Computed values

Calculations on MnTaTi (space group Imma) with DFT-r2SCAN yield a lightness (L*) of 81, a CIELAB red-green coordinate a* of 0.00, a b* value of 4 and a C* of 4.